Crystal & Symmetry & System & Method & Remark & Result \\
\hline
TlPO3 & P-42_1c & - & r2SCAN meta-GGA & - & volumetric mass density 5.83 g/cc; decomposition energy (negative if stable) -102 meV per atom; cohesive energy 4.78 eV/atom \\
Co5Fe & P-3m1 & - & r2SCAN meta-GGA & - & bulk modulus B 204 GPa \\
NbTmSr2O6 & Imm2 & - & HSE06 hybrid DFT & 4f levels left out & calculated smallest direct band-gap energy E_g,dir 4.55 eV \\
Mg28HgCd2ZnO32 & I4/mmm & - & r2SCANh & - & formation energy -2.70 eV/atom \\
CoFeTiGe & F-43m & - & r2SCAN meta-GGA & - & net magnetic moment μ 0.00 μB/atom \\
Nb3SI4Cl3 & P3m1 & interstitial H & the study of a defect (r2SCAN+rVV10, against HSE06's band edges) & - & defect formation energy for a midgap Fermi level, minimized over the allowed atomic chemical potentials 1.45 eV \\
AlBe4Pt & F-43m & - & r2SCAN meta-GGA & - & bulk modulus B 166 GPa \\
SnBaTl2Te4 & I-42m & - & r2SCAN+rVV10 & - & formation energy -0.77 eV/atom \\